First-principles data

1. cubic sodium thallium telluride (Na₃TlTe₃) [Pm-3m, cubic]: GGA-PBE volume 36 Å³ per atom
2. HfZrS2TeSe [C2]: GGA-PBEsol volume 32 Å³ per atom
3. CsRbS3 [Cmc21]: PBEsol+D3 volume 29 Å³ per atom
4. ScGeSbSe4 [Cm]: rev-vdW-DF2 volume 25 Å³ per atom